HSE06 gives Cs2NpSe2Br2 in I4/mmm a calculated electronic band gap of 1.22 eV.